| formula | symmetry | case | lab value | theory | remark | result |
|---|---|---|---|---|---|---|
| Co5Ni | P4/mmm | - | - | optB88-vdW | - | electronic density of states near the Fermi level (within about 0.2 eV) 1.165 states/eV per atom; spin polarization near the Fermi level -73.91 %; maximum local spin moment 1.641 Bohr magnetons |
| AgAlSSe$_{3}$Zn$_{2}$ | Cm | - | - | r²SCAN | - | mean electronic dielectric constant ε$_{∞}$ 6.105; n$_{∞}$ (orientational average) 2.471 |
| InGaN2 | R3m | +2% biaxial strain in the (0001) plane | - | GGA-PBEsol | - | E$_{strain}$ 9.359 meV/atom; average in-plane normal stress (+ tensile, − compressive) 5.883 GPa |
| Ca$_{3}$F$_{2}$N$_{2}$Sr | R$\bar{3}$m | - | - | PET-MAD-S 1.6 (machine-learned potential) | - | volume per atom 16 Å³ per atom |
| BaC$_{2}$ | C2/c | - | - | GW (G0W0@r2SCAN) | - | theoretical band gap E$_{g}$ 4.0 eV |
| AuHfIn | F$\bar{4}$3m | - | - | LDA | - | C44 72.93 GPa; Voigt-Reuss-Hill Poisson ratio ν$_{VRH}$ 0.312; speed of sound (longitudinal, polycrystalline) 4.207 km/s; polycrystalline transverse sound velocity 2.200 km/s; Debye temperature derived from elastic moduli 265.0 K |
| Co$_{2}$LaMn | R$\bar{3}$m | - | - | HSE06 | doubtful: it relaxed to a cell whose proportions differ from the given one's by over 8% | volume per atom 21 Å³ per atom |
| AuLaPbSeTe$_{2}$ | Cmcm | at the lattice parameters of PbLaAgSeTe$_{2}$ | - | GGA-PBEsol | - | theoretical band gap E$_{g}$ 0.6 eV |
| LaZr2Ni | P4/mmm | - | - | PET-OMat-S (machine-learned potential) | - | formation energy per atom -0.1 eV per atom |
| TaNbF8 | Cmmm | - | - | MS0 | doubtful: it includes the strain energy of another functional's geometry | formation energy per atom -2.9 eV per atom |
| galena (PbS) | Fm-3m | +2% biaxial strain in the (111) plane | unstrained PbS (Fm-3m): band gap = 0.42 eV (300 K) | r2SCAN0 | - | theoretical band gap E$_{g}$ 1.4 eV |
| SrGaTaO5 | C2/c | - | - | GGA-PBEsol | - | B$_{0}$ 112 GPa |